Simulation summary

Compound  Space group  Case  Method  Remark  Result
orthorhombic vanadium palladium copper phosphide (VPdCuP₂)  Pmm2, no. 25  -  r2SCAN+rVV10  -  theoretical band gap 0.00 eV
PrZn3MnN4  P21/m  -  r²SCAN  -  density 6.67 g cm⁻³; energy above the convex hull of competing phases 31 meV/atom; density of states at the Fermi level 0.09 per eV per atom
trigonal B₅C₂N₅  P3m1, no. 156  (011̄8) facet  r²SCAN  may be polar  specific surface energy 3.24 J m⁻²
Cs2HgTe  Fm-3m  -  AFQMC on the volume (with the RPA's size correction)  -  volume from auxiliary-field quantum Monte Carlo 43.89 A^3/atom; ΔV/V (AFQMC − DFT) 1.2 %; AFQMC bulk modulus 14 GPa
monoclinic copper titanium oxide (Cu₂TiO₅)  C2/c, no. 15  -  r²SCAN  -  theoretical band gap 0.63 eV
orthorhombic copper hafnium vanadium oxide (CuHfVO₅)  Cmc2₁, no. 36  -  r²SCAN  -  volume 12.1 A^3/atom
rhombohedral cobalt aluminum oxide (Co₃AlO₆)  R3, no. 146  -  r²SCAN  -  density 5.87 g cm⁻³; energy above the convex hull of competing phases 20 meV/atom; energy of cohesion 5.26 eV/atom
monoclinic MgV₃Si₂O₈  C2/c, no. 15  -  r2SCAN+U  not an altermagnet  current spin polarization along the optimal direction 0.00 %; maximal altermagnetic spin-splitting energy 0.00 eV; average altermagnetic spin splitting 0.000 eV
ZrTi2Ni  Cmcm  -  r²SCAN  -  shear modulus of elasticity 32 GPa; E-modulus 88 GPa
tetragonal LiScO₂ (lithium scandate)  I4₁/amd, no. 141  -  derived from the RPA on formation and cohesion (on r2SCAN's orbitals)  -  E_form(RPA) normalised by the number of O atoms -6.55 eV
YCu2Si  P21/m  -  r²SCAN  -  density 6.03 g cm⁻³; energy above the convex hull of competing phases 40 meV/atom; energy of cohesion 4.66 eV/atom; density of states at the Fermi level 0.49 per eV per atom
monoclinic hafnium platinum silicide (Hf₄PtSi₅)  P2₁/m, no. 11  -  r²SCAN  -  enthalpy of formation -0.80 eV/atom
Ba5Sb4  Cmce  -  r2SCAN+rVV10  -  enthalpy of formation -1.32 eV/atom
monoclinic CuFe₂SnC₂O₄F₁₂  C2/c, no. 15  (110) facet  r2SCAN+rVV10  may be polar  specific surface energy 0.49 J m⁻²
trigonal cobalt hafnium tin oxide (Co₂HfSnO₆)  P3̄m1, no. 164  -  r2SCAN+U+rVV10  -  volume 11.7 A^3/atom
tetragonal bismuth manganese tin sulfide (Bi₂MnSnS₆)  P4₂/nnm, no. 134  -  r2SCAN+rVV10  -  volume 25.7 A^3/atom